crystal, symmetry, case, method, remark, result
K2N2Cl, C2/m, +2.25% uniaxial strain along [100], DFT (r2SCAN), -, "D(E) averaged from about 0.2 eV below to about 0.2 eV above EF 0.539 states/eV per atom; E_strained − E_unstrained 0.735 meV per atom; σ (uniaxial, tension positive) 0.470 GPa"
TaTcIrAl, "P4_2/mmc, No. 131", -, RPA@r2SCAN, -, energy per atom referenced to the F-43m atomic arrangement 49.71 meV per atom
Hg2Zn2STe3, R3m, -, DFT (r2SCAN), -, cell volume per atom 30 Å^3/atom
Ru4Pd4Ni, "I4/mmm, No. 139", -, LDA (VWN), -, D(E) averaged from about 0.2 eV below to about 0.2 eV above EF 1.459 states/eV per atom
CdGe3Se2Te2, "R3m, No. 160", -, DFT (PBEsol), -, cell volume per atom 24 Å^3/atom
NaLaTi2O6, "P4/mmm, No. 123", +2% biaxial strain in the (100) plane, DFT (PBEsol), doubtful, CBM effective mass 0.61 m_e
Rb2GeBr3Cl2I, P1, Cm order with 40% unlike pairs, hybrid DFT (HSE06), doubtful: it includes the strain energy of another functional's geometry, "E − E(Cm order, 60% unlike pairs) 4.310 meV per atom"
Y2FeAu, P4/mmm, -, DFT (r2SCAN), doubtful, cell volume per atom 22 Å^3/atom
NiCo6Ag, "P4/mmm, No. 123", -, DFT (PBEsol), without LO-TO splitting, ω_max(Γ) 276 cm⁻¹
Cr2Co3Ir3, "Fmmm, No. 69", +0.75% uniaxial strain along [100], DFT (PBEsol), doubtful, lattice parameter a 7.194 angstrom; unit cell dimension b 7.300 angstrom; cell length c 7.329 angstrom; volumetric mass density 14.80 g/cc; nearest-neighbor distance averaged over all atoms 2.562 angstrom; minimum first-shell distance around Cr 2.562 angstrom
RbBrF, "I4/mmm, No. 139", on the lattice of RbClF, DFT (r2SCAN), -, hole eff. mass (directional harmonic avg.) 2.034 m_e
AgMnInTe3, "Cm, No. 8", spins parallel, DFT (PBEsol), -, net magnetization 0.8 Bohr magnetons per atom
SmCo3B, "Pm-3m, No. 221", on the lattice of SmRh3B, PBEsol+SOC, -, D(E) averaged from about 0.2 eV below to about 0.2 eV above EF 2.772 states/eV per atom; maximum atom-resolved spin moment 5.120 Bohr magnetons; max. abs. orbital moment on a single atom 2.325 Bohr magnetons
ZrAlNi6, "P4/mmm, No. 123", -, DFT (r2SCAN), -, "volumetric mass density 8.218 g/cc; nearest-neighbor distance averaged over all atoms 2.508 angstrom; lattice parameter a 5.123 angstrom; cell length c 3.621 angstrom; ⟨dNN⟩ (Al site, 12-fold coordination) 2.530 angstrom"
calcium ferrite-type CaAl2O4, Pnma, at 4 GPa, hybrid DFT (HSE06), -, calculated smallest valence-to-conduction band gap at the same k-point 6.779 eV; hole eff. mass (directional harmonic avg.) 1.271 m_e
WRh2, I4/mmm, -, DFT (r2SCAN), -, formation enthalpy -0.2 eV/atom